Crystal, Space group, System, Functional, Result
CaCeP2, I41/amd, -, r2SCAN, average volume per atom 24.6 A^3/atom
hexagonal K4Pt3S5, #193, temperature: 300, Boltzmann equation in r2SCAN, r2SCAN average phonon linewidth-to-frequency ratio at 300 K 2.8 %; proportion of the phonon thermal conductivity due to interband tunnelling at 300 K in r2SCAN 19 %
monoclinic BiSbSe3, #10, -, r2SCAN+rVV10, magnetic moment per atom 0.00 Bohr magnetons per atom
hexagonal YGaO3, P63cm, -, r2SCAN, theoretical density 5.58 g/cc; formation energy with respect to competing phases 38 meV atom⁻¹; cohesive energy per atom 6.09 eV atom⁻¹
hexagonal Pt2GaSn, #194, -, r2SCAN, theoretical density 13.67 g/cc; formation energy with respect to competing phases 138 meV atom⁻¹; cohesive energy per atom 4.88 eV atom⁻¹; density of states at the Fermi level 0.31 per eV per atom
(0001) trigonal Rb3Au3Zn4 surface, #164, -, LDA, surface energy σ 0.23 J/m2
tetragonal FeCo3Ni4, #139, -, r2SCAN, heat of formation -0.06 eV atom⁻¹
monoclinic BiScTe3, #15, temperature: 300, r2SCAN+D4, "c-axis phonon thermal conductivity κ_ph at T = 300 K (Boltzmann transport equation, r²SCAN meta-GGA) 0.89 W m⁻¹ K⁻¹"
(10-10) rhombohedral Zr4Ti4Re surface, #146, -, r2SCAN, surface energy σ 1.92 J/m2
LiAlSi2O6, C2/c, -, "r2SCAN with the gap of HSE06, with independent particles", largest principal static electronic refractive index n(0) 1.64; E_0 (Wemple-DiDomenico model) 14.6 eV
orthorhombic CdZn2WN4, #31, -, HSE06, theoretical bandgap energy 3.06 eV
TlLa6Te8, Fm-3m, -, r2SCAN+rVV10, heat of formation -1.67 eV atom⁻¹